First-principles data

SF4 adsorbed on amorphous SiO2 with 4.1 OH per nm², coverage 0.69 per nm², intact | RPBE-D3//r2SCAN+rVV10 (remark: the same calculation in r2SCAN+rVV10 missed its lab check; one small patch, and a learned potential made the glass; the surface is metastable, as it has a lower form) | E_ads (negative for stable adsorption): -0.49 eV
HZO (HfZrO4) (Pc), oxygen-site nitrogen (N_O), polar orthorhombic phase, Hf and Zr in alternate (001) planes, charge 0, spin 1/2, on the O site with 2 Hf and 1 Zr at a mean 2.11 Å, about C1 symmetry, nucleus: O with 2 Hf at 2.04 to 2.16 Å and 1 Zr at 2.15 Å, 2.67 Å from the atom with the most spin | r2SCAN on HSE06 geometries (remark: this charge is never the stable one; in a test radical the isotropic part was over 25% off the all-electron value) | Fermi contact hyperfine coupling a_iso of ¹⁷O: -17.4 MHz | axial component of the ¹⁷O hyperfine tensor, (A∥ − A_iso)/2: -8.40 MHz
aqueous cleavage of the Ti-N bond of Ti(NH2)3-NHTi(NH2)3 (a cluster model of a nitrogen-rich nitride of Ti) by HF2⁻, 3 further explicit waters, etchant at 1 mol/L, a path on which the metal first binds the new group | ωB97M-V/SMD//B3LYP-D4 (remark: this method missed its lab check; includes the metal's uptake of water; the metal may hold too few waters; forms with a further bridge, which can be much lower, were left out) | reactant complex (RC) electronic energy relative to infinitely separated reactants: -470.9 kJ mol⁻¹ | E_el(TS1, Ti-F formation) − E_el(separated reactants): -446.9 kJ mol⁻¹ | reaction intermediate electronic energy (bond not yet cleaved, incoming non-water group coordinated to the metal, zero at infinitely separated reactants): -487.8 kJ mol⁻¹ | electronic energy of the titanium–nitrogen bond cleavage transition state (TS2) referenced to the infinitely separated reactants: -451.5 kJ mol⁻¹ | electronic energy of the post-reactive complex measured from the reactants at infinite separation: -513.3 kJ mol⁻¹
the reaction MoO2F2* + B* → MoO2F* + BF* on Mo(110) | harmonic transition-state theory on rev-vdW-DF2 (remark: this method missed its lab check on barriers; the barrier may be too low, as DFT didn't follow the whole path) | log10 of the reverse rate constant in s⁻¹ at 300 °C, per site at unit coverages: 2.4
reaction C2H2* → 2 CH* on Mo/N-terminated β-Mo2N(001) | optB88-vdW//rev-vdW-DF2 (remark: the same calculation in rev-vdW-DF2 missed its lab check) | transition-state energy relative to the adsorbed reactant: 1.56 eV | apparent activation barrier, referenced to the gas-phase reactant: -1.09 eV
cubic yttrium oxide, boron interstitial migration, path: the lowest for long-range travel, charge +3 | HSE06 (remark: a rival form or path lies close; not checked against measurements) | lowest eigenvalue of the saddle-point elastic dipole tensor relative to the orientation-averaged ground state (positive for lattice expansion): -10.3 eV | intermediate principal component of the activation elastic dipole, saddle point minus orientation-averaged ground state (positive if it expands the crystal): 1.4 eV | maximum eigenvalue of the elastic dipole difference P_saddle − ⟨P_gs⟩, with ⟨ ⟩ the average over orientations (positive = expansive): 2.2 eV
a-InGaZnO4 model prepared by cooling at 3 K/ps, O atom (bonded to 1 In, 1 Ga and 1 Zn; to 1 In, 1 Ga and 2 Zn without the defect; 2.69 Å from the defect) at an O vacancy (charge +2; the missing O was bonded to 1 In, 1 Ga and 1 Zn; nearest metals Zn at 2.3 Å, Zn at 2.8 Å, Ga at 3.0 Å, Ga at 3.0 Å and In at 3.2 Å) | r2SCAN (remark: such values missed their lab check; a learned potential made the glass) | ¹⁷O C_Q: 4.59 MHz | asymmetry parameter of the nuclear quadrupole interaction: 0.55
Cl-exchanged Si(111):H (one H per top Si atom) with 7.8 H per nm² converted to Cl, removal of one surface atom as SiCl(g), 1.15 nm² cell | rev-vdW-DF2//r2SCAN+rVV10 (remark: not checked against measurements; an upper bound) | removal energy at the easiest site found, with any ligands taken from the surface: 5.66 eV
reaction of adsorbed acac with adsorbed O to give adsorbed CH3C(O)CHC(CH2)O and OH on Ru(10-15), acac: acetylacetonate | rev-vdW-DF2 (remark: not checked against measurements) | reaction energy with each species adsorbed separately: 0.08 eV
monoclinic (P21/c) HfO2 with Y on 6.25% of the cation sites, Sc on 6.25% of the cation sites and compensating vacancies on 3.12% of the O sites, stress-free, one quasi-random Hf28Y2Sc2O62 cell | PBEsol | average low-frequency dielectric constant at constant strain: 17.8 | minimum principal value of the static relative permittivity tensor at fixed strain: 15.4 | intermediate principal clamped static permittivity ε^S: 18.2 | highest principal static k value at fixed strain: 19.8
bond scission of adsorbed CNH that gives CN* and H* on rhodium (111) | rev-vdW-DF2 (remark: this method missed its lab check) | transition-state energy relative to the adsorbed reactant: 1.08 eV
amorphous In-Ga-Zn-O (In:Ga:Zn = 1:3:2), O atom (neighbours Ga at 1.81 Å (which has 4 O), In at 2.11 Å (5 O), In at 2.34 Å (5 O); 2.06 Å from the defect) at an O vacancy (charge +2; the missing O was bonded to 1 In, 1 Ga and 1 Zn; nearest metals Zn at 1.7 Å, Ga at 2.0 Å, In at 2.3 Å, Ga at 2.6 Å and Ga at 2.8 Å) | LAK ΔSCF on r2SCAN geometries (remark: not checked against measurements; a learned potential made the glass; without the cell's charged background, about 0.2 eV higher per unit of positive charge) | E_B(O 1s) − ⟨E_B(O 1s, defect-free film)⟩: 0.44 eV
Pca2₁ Hf0.5Zr0.5O2 with 12.5% Dy on cation sites, compensated by vacancies on 3.12% of O sites, stress-free, one quasi-random Hf14Zr14Dy4O62 cell, single domain, axis 1 the long one and 3 along the polarization as counted from fluorite | r2SCAN (remark: not checked against measurements; functionals disagree widely) | e33: -0.59 C m⁻²
pseudomorphic Ti on W(100) | PBEsol (remark: the same calculation in r2SCAN+rVV10 missed its lab check on wetting) | formation energy per atom of monolayer 1 relative to the unstrained bulk metal (negative = wetting): -1.62 eV | energy cost per atom of growing monolayer 2 from strain-free bulk metal: -0.01 eV | energy cost per atom of growing monolayer 3 from strain-free bulk metal: 0.14 eV | Δγ = (E_ML/sub − E_sub − N E_bulk)/A: -2.60 J/m^2 | cohesive energy per atom of the first monolayer on the substrate, including film–substrate bonding, vs. free atoms (positive = bound): 7.44 eV | burial energy per atom of the first monolayer, below the substrate's top layer: 1.52 eV
Ni(CH2CHCH2)Cp adsorbed on Ni/Si-terminated NiSi(010) (axes b < a < c) | rev-vdW-DF2 | nearest-neighbour Ni_ads–Si_surf distance: 2.29 Å | nearest-neighbour C_ads–Si_surf distance: 1.92 Å | longest nickel-carbon bond length in the adsorbate: 2.18 Å | longest C–C bond in the adsorbed species: 1.51 Å
H2O + GeH2(OH)(SiH3) → GeH2(OH)2 + SiH4 (in water), undissociated molecules at 1 mol/L in pure water, no explicit solvent | LC-ωPBE-D3(BJ)/SMD//B3LYP-D4 (remark: checked against only a few measurements) | ΔG at 25 °C: -29.0 kJ mol⁻¹
Al(iBu)3 adsorbed on bare Cu(111), coverage 0.67 per nm², intact | vdW-DF2 (remark: the same calculation in r2SCAN+rVV10 missed its lab check) | E_ads (negative for stable adsorption): -0.95 eV
near-interface hydrogen interstitial in SiO2/Si(001) model 2, 7.3 Å into the Si from interface 1, bonded to 2 Si at charge +1, bonded to 1 Si at charge -1, Fermi level at the VBM of Si, against H2 molecules | HISS (remark: one site in one model; not checked against measurements) | ΔE_f, charge state +1: 0.68 eV | ΔE_f, charge state 0: 1.89 eV
gas-phase reaction HfPh(NMe2)3 → Hf(NMe2)3 + Ph | r2SCAN-D4//PBE0-D3(BJ) (remark: not checked against measurements) | DH_298 (bond dissociation enthalpy): 351.0 kJ mol⁻¹
Pca2₁ ZrO2 with 18.8% Gd on cation sites, compensated by vacancies on 4.69% of O sites, stress-free, one quasi-random Zr26Gd6O61 cell, single domain, axis 1 the long one and 3 along the polarization as counted from fluorite | r2SCAN+rVV10 (remark: not checked against measurements; the polar phase is strongly distorted; a more distorted form of the stress-free polar phase is lower; linear only in small strains; functionals disagree widely) | e33: -0.40 C m⁻²
free-standing slab model of the anatase (I41/amd) TiO2 (110) surface containing 4 cation layers, bare | PBEsol on r2SCAN+rVV10 geometries (remark: not checked against measurements) | surface energy σ (mean of both faces): 1.0 J/m^2 | absolute value of the vacuum-level discontinuity across the film: 0.00 eV
formation of one Zn adatom and one surface-bound acac ligand from Zn(acac) adsorbed on Ir(111), acac: acetylacetonate | optB88-vdW//rev-vdW-DF2 (remark: the same calculation in rev-vdW-DF2 missed its lab check) | transition-state energy relative to the adsorbed reactant: 0.61 eV
gas-phase dissociative electron attachment e⁻ + PbMe2 → PbMe⁻ + CH3 | ωB97M-V//ωB97X-D3(BJ) (remark: not checked against measurements) | reaction threshold energy from thermochemistry at 0 K: 1.31 eV
MoZn7 (Fm-3m), r2SCAN structure | r2SCAN + Boltzmann transport with a constant mean free path (remark: this method missed its lab check) | effective carrier density derived from the magnitude of the averaged Hall coefficient at 295 K: 2.39 ×10²² cm⁻³ | Hall mobility at 295 K divided by the mean free path in nm: 1.59 cm² V⁻¹ s⁻¹
gas-phase dissociation InMe(NH2) → In(NH2) + CH3 | B2GP-PLYP-D3(BJ)//ωB97X-D3(BJ) (remark: not checked against measurements) | bond cleavage energy at 0 K: 0.69 eV
amorphous In-Ga-Zn oxide (In:Ga:Zn = 5:1:3), O atom (neighbours In at 2.06 Å (which has 6 O), In at 2.08 Å (5 O), In at 2.09 Å (5 O), In at 2.46 Å (6 O); 3.97 Å from the defect) at interstitial H (charge -1; as H on metal; nearest metals In at 1.8 Å, In at 2.1 Å, Zn at 2.3 Å, In at 3.2 Å and In at 3.3 Å) | r2SCAN (remark: not checked against measurements; a learned potential made the glass; usually not the lowest form at this charge; includes a lasting rearrangement of the glass; without the cell's charged background, about 0.2 eV higher per unit of positive charge; with the core hole its sign may differ) | initial-state O 1s core-level shift (CLS) from the mean O binding energy in the defect-free film: -0.33 eV | initial-state ΔBE(O 1s) vs. the same atom without the defect: 0.57 eV
gas-phase dissociative electron attachment e⁻ + SnCl3(OiPr) → SnCl2(OiPr)⁻ + Cl | r2SCAN-D4//ωB97X-D3(BJ) (remark: not checked against measurements) | reaction threshold energy from thermochemistry at 0 K: -0.18 eV
wurtzite AlN with Mg on 8.33% of the cation sites and Sn on 8.33% of the cation sites, stress-free, one quasi-random Al40Mg4Sn4N48 cell | r2SCAN | open-circuit LA velocity along c, v_L^D: 9.97 km/s
amorphous In-Ga-Zn oxide (In:Ga:Zn = 3:1:2), H atom (of a hydroxyl; nearest O at 0.995 and 1.72 Å; its O has Zn at 1.99 Å (which has 4 O), Zn at 2.04 Å (3 O), In at 2.40 Å (6 O)) at interstitial H (charge -1; as a hydroxyl; nearest metals Zn at 2.4 Å, Zn at 2.4 Å, Zn at 2.5 Å, In at 2.8 Å and In at 2.9 Å) | r2SCAN (remark: such values missed their lab check, which had only other elements; a learned potential made the glass; metals trap two of the electrons, and in HSE06 such forms are almost never as stable as charge +1) | ²H quadrupole coupling constant C_Q: 0.207 MHz | asymmetry parameter of the nuclear quadrupole interaction: 0.00
the second transition state in the aqueous cleavage of the Si-Si bond of SiH(OH)-SiH2 in the ring SiH(OH)(SiH2)3 (a cluster model of amorphous silicon) by HF, 3 further explicit waters, etchant at 1 mol/L, associative path; at this point: Si-Si breaks | ωB97M-V/SMD//B3LYP-D4 | Wiberg bond order between the central Si and the leaving Si: 0.36 | IAO partial charge of the central Si: 1.12 e | leaving Si atom charge (IAO): -0.25 e
chlorine-terminated Ge(110) surface, reaction SiH2(g) + Cl* → SiH2Cl* (insertion in a surface bond) at a surface Ge atom, 1.36 nm² cell | RPBE//r2SCAN+rVV10 (remark: not checked against measurements; a structure isn't fully relaxed; includes the strain of a crowded layer) | adsorption energy before reaction (negative if bound): -0.07 eV | E_rxn (product vs. separated reactants): -2.76 eV
aqueous-phase [Ti(OH)4(H2O)2], distorted octahedral, singlet | ωB97M-V/SMD//B3LYP-D4 with no outer waters | ε_HOMO: -10.737 eV | LUMO eigenvalue (state may have diffuse character): 0.595 eV | ΔE_solv (continuum model): -156.3 kJ mol⁻¹ | molecular electric dipole moment: 10.85 D